First-principles data

| Formula | Space group | Case | Method | Remark | Result |
|---|---|---|---|---|---|
| WRuIr2O8 | Cmmm | +1% biaxial strain in the (010) plane, other dimensions held | DFT (PBE) | - | nearest-neighbor distance averaged over all atoms 1.977 Å; shortest Ir–X distance (X in the first shell) 2.023 Å; longest Ir–neighbour distance in the first coordination sphere 2.047 Å |
| WMoS4 | P-6m2 | - | r2SCAN+D3(BJ)-ATM | - | V/N 18.2 Å³ per atom |
| CuAu-ordered GaAs0.5P0.5 | No. 115 | +1% biaxial strain in the (001) plane | DFT (PBE) | - | lattice parameter a 4.016 Å; c-axis length 5.577 Å; density ρ 4.529 g/cm³; nearest-neighbor distance averaged over all atoms 2.430 Å; shortest As–X distance (X in the first shell) 2.474 Å; longest As–neighbour distance in the first coordination sphere 2.474 Å |
| MoSbBr | No. 187 | at 2 GPa | PBE+D3(BJ) | - | V/N 20.8 Å³ per atom |
| Sc2AlN3 | No. 164 | - | DFT (PBEsol) | - | heat of formation -1.80 eV per atom |
| K3ClBr2 | No. 156 | P3m1 order with 31% unlike pairs | PET-OMAD-S (machine-learned potential) | - | heat of formation -1.86 eV per atom |
| SiZr3O8 | No. 25 | - | r2SCAN+D3(BJ) | - | calculated band gap 3.38 eV |
| AlGaMgSe4 | No. 82 | at 1 GPa | hybrid DFT (HSE06) | - | calculated band gap 3.41 eV |
| In2VPO8 | Amm2 | +3.6% biaxial strain in the (001) plane | HSEsol | - | calculated band gap 4.27 eV |
| Y2Ba3S6 | No. 139 | - | PET-OMAD-S (machine-learned potential) | - | heat of formation -2.07 eV per atom |
| L10 PdPt | No. 123 | +1.5% biaxial strain in the (001) plane, other dimensions held | EAM (force field) | - | lowest zone-center optical phonon frequency (negative if imaginary) 110.5 1/cm |
| α-Ti2O3 | - | - | PW91 | doubtful | DOS within ~0.2 eV of E_F 0.416 states/eV per atom |